DFT results

CF2* on C-precovered Ru(0001), 3.9 C nm⁻², periodic surface cell of 1.02 square nanometres; optB88-vdW//rev-vdW-DF2 (remark: the same calculation in rev-vdW-DF2 missed its lab check on clean surfaces; the search may have missed a lower arrangement of the layer); formation energy relative to HF(g), CH4(g) and H2(g) 1.99 eV; shift in adsorption energy vs. the clean surface (positive if weaker) 0.08 eV